PdMn$_{8}$ (I4/mmm) | r2SCAN meta-GGA (remark: doubtful: a missing or small moment may come from starting with too little spin, or none) | lowest zone-center optical phonon frequency (negative if imaginary): 120.8 cm^-1
rutile SnO$_{2}$ (P4$_{2}$/mnm), -3% [001] uniaxial strain, lateral dimensions fixed | r2SCAN meta-GGA | lowest zone-center optical phonon frequency (negative if imaginary): 89.69 cm^-1